Simulation summary

A (11-20) slab of hexagonal V₂GaC (P6₃/mmc) (7.3 Å film) was studied in GAM, where its WF equals 3.72 eV. A (110) slab of cubic Cs₂NaTiF₆ (Fm-3m) (6.2 Å film) was studied in DFT (LDA), where its WF equals 1.97 eV. A (110) slab of tetragonal Ir₂CuZn (P4mm) (7.7 Å film) was studied in DFT-r2SCAN, where its WF equals 5.01 eV. Within DFT-HSE06, the (11-20) surface of MgSc4AgZn2 (R-3m) (7.2 Å film) is found to have a WF of 3.92 eV. A (0001) surface slab of TaRu₃ (about 9 Å thick, with Al for the outermost Ru) was studied in v2-sregTM, where its WF equals 4.38 eV. A (110) slab of tetragonal Hf₂Ru (P4/mmm) (9.1 Å film) was studied in DFT-r2SCAN, where its WF equals 4.15 eV. Within DFT-r2SCAN, Al incorporated on the Ge sublattice in a sheet of GeGaSbSe (1 in 9) (remark: doubtful) is found to have a WF of 5.20 eV. A (001) slab of orthorhombic BaY₃Ru (Pmma) (13.3 Å film) was studied in DFT-PBEsol, where its WF equals 2.78 eV. Within DFT-HSE06, a (110) slab of tetragonal YZr₄Ru₅ (P4/mmm) (9.2 Å film) is found to have a WF of 4.08 eV. Within DFT-HSE06, a (100) slab of monoclinic V₅Ru₂ (C2/m) (9.3 Å film) is found to have a WF of 3.97 eV. Within r2SCAN+rVV10, a nanosheet of monoclinic NbW₄S₈Se₂ (Cm) (1 layer) is found to have a WF of 5.81 eV. A (101) slab of tetragonal PdAuIn₄ (P4/mmm) (11.1 Å film) was studied in r2SCAN+D3(BJ)-ATM, where its WF equals 4.14 eV.